First-principles data

rev-vdW-DF2 gives In₂GaAsSb₂ in No. 156 (under biaxial strain of +1.5% in the (0001) plane) (remark: doubtful: the cell isn't fully relaxed) a volume of 33 Å3/atom.
PET-MAD-S 1.6 (machine-learned potential) gives potassium sodium hydride (K₂Na₃H₅) in No. 12 a polycrystalline shear modulus in the Voigt-Reuss-Hill approximation of 14.10 GPa, an E_Hill of 33.24 GPa, a ν_VRH of 0.178, a speed of sound (longitudinal, polycrystalline) of 4.937 km s⁻¹, a transverse sound velocity vt of the polycrystalline aggregate of 3.088 km s⁻¹ and an elastic Debye temperature θD of 393.2 K.
SevenNet-l3i5 (machine-learned potential) gives intermetallic Sc₂HfGa in No. 123 a C44 of 21.68 GPa, a ν_VRH of 0.322, a speed of sound (longitudinal, polycrystalline) of 3.558 km s⁻¹, a transverse sound velocity vt of the polycrystalline aggregate of 1.825 km s⁻¹ and an elastic Debye temperature θD of 218.5 K.
PBEsol predicts that OsO2 in P42/mnm (+1.8% shear strain between [110] and [001]) has a Drude ħω_p (rms average over x, y and z) of 3.459 eV, a product of resistivity and electron mean free path, averaged over directions of 15.09 10⁻¹⁶ Ω m², an energy difference ΔE with respect to the unstrained lattice of 1.123 meV/atom and a shear stress τ of 1.886 GPa.
r2SCAN predicts that NbNi2Ga in P4/mmm has a density ρ of 8.976 g/cm³, a mean NN distance of 2.522 angstrom, a lattice constant a of 2.790 angstrom, a unit-cell edge length c of 6.653 angstrom and a mean distance d_avg of the 14 nearest atoms from the Ga site of 2.677 angstrom.
HSE06+D3(BJ) predicts that gallium tin selenide (GaSnSe₃) in No. 162 (under biaxial strain of +0.75% in the (0001) plane) has a calculated direct band gap of 1.078 eV, an energy difference ΔE with respect to the unstrained lattice of 1.236 meV/atom and an average of the two in-plane principal stresses (tension taken as positive) of 1.120 GPa.
TASK gives MgCrO4 in Cmcm a calculated energy gap of 2.8 eV.
r2SCAN predicts that intermetallic ZrAgZnIn in No. 35 has a DOS within ~0.4 eV of EF of 0.440 states/eV per atom and a highest zone-center phonon frequency of the computed cell of 202.2 1/cm.